an O vacancy near the interface of Al2O3 on In-terminated InP(001), 0.1 Å into the amorphous Al2O3 from interface 1, the upper cation-terminated (001) face of InP against Al2O3, at a site bonded to 1 Al + 2 In / TASK (remark: one site in one model; includes a wider rearrangement of the stack; not converged with the cell's size; a lower structure may be missing; the same calculation in HSE06 missed its lab check) / +2/0 trap level above the InP valence band edge: 0.08 eV